LiO (space group P-62m, #189), uniaxial [1-100] strain of +2%; optB88-vdW; E(ε) − E(0) 1.541 meV per atom; uniaxial stress σ (positive in tension) 2.844 GPa
As$_2$Pt (space group C2/c, #15); GGA-PBEsol (remark: doubtful); mean high-frequency relative permittivity 24.77; long-wavelength index of refraction (isotropic average) 4.977
B19 TiAu (space group Pmma), +1% biaxial strain in the (001) plane; AM05; net spin moment 0.2 μB/atom
AsHf$_4$O$_2$Te (space group P-6m2, #187); BEEF-vdW; electronic density of states near the Fermi level (within about 0.2 eV) 0.601 states/eV per atom
B1 CZr, (110) biaxial strain, ε = +1.5%; r2SCAN meta-GGA; electronic density of states near the Fermi level (within about 0.2 eV) 0.133 states/eV per atom; E(ε) − E(0) 9.241 meV per atom; mean in-plane stress σ$_∥$ (positive = tensile) 7.341 GPa
tetragonal HfO$_2$, (110) biaxial strain, ε = +3%; HSE06 hybrid DFT; calculated electronic band gap 6.3 eV [experiment: unstrained HfO2 (monoclinic, P21/c): band gap 5.8 eV]
AgCu$_2$Mg$_3$ (space group P4/mmm, #123); PET-OMAD-S (machine-learned potential); c$_{44}$ 59.50 GPa; polycrystalline Poisson's ratio ν (Hill average) 0.299
CGe$_6$Sn (space group Cm, #8); PET-OMAD-S (machine-learned potential); atomic volume 21 Å³/atom
Ga3Al2N4P (space group Cm); HSE06 hybrid DFT; calculated electronic band gap 1.3 eV
rutile O$_2$V (space group P4$_2$/mnm, #136), (110) biaxial strain, ε = -0.75%; r2SCAN meta-GGA; a-axis lattice constant 4.529 angstrom; length of lattice vector c 2.809 angstrom; volumetric mass density 4.780 g/cm3; mean nearest-neighbor separation 1.903 angstrom; shortest O nearest-neighbour distance 1.899 angstrom; largest O–ligand distance in the first coordination shell 1.929 angstrom [experiment: unstrained O2V (O2V (R), rutile, P42/mnm): a = 4.53, c = 2.869 Å (polycrystal); unstrained O2V (tetragonal, P42/mnm): density 4.65 g/cm³ (theoretical density)]
Bi$_2$Mg$_6$N (space group Fm-3m, #225); PET-OMAD-S (machine-learned potential); frequency of the lowest Γ-point optical mode (negative values denote imaginary frequencies) 73.53 cm-1
Se$_2$Si (space group Pa-3, #205); HSE06+D3(BJ); electronic density of states near the Fermi level (within about 0.4 eV) 0.202 states/eV per atom; structural energy difference relative to the I-42d form 421.0 meV per atom
ordered CdS$_{0.5}$Te$_{0.5}$ (space group P-4m2, #115); B3LYP; calculated minimum direct energy gap 1.572 eV
Ir$_3$Zn (space group P4/mmm, #123); HSE06 hybrid DFT; calculated electronic band gap 0.0 eV
BCo$_3$Zr (space group Pm-3m, #221); MACE-MPA-0 (machine-learned potential) (remark: without LO-TO splitting); highest Γ-point phonon frequency 634 cm-1
ordered In$_{0.25}$Ga$_{0.25}$Al$_{0.5}$Sb (space group P-4m2, #115); r2SCAN meta-GGA; ΔH$_f$ -0.2 eV/atom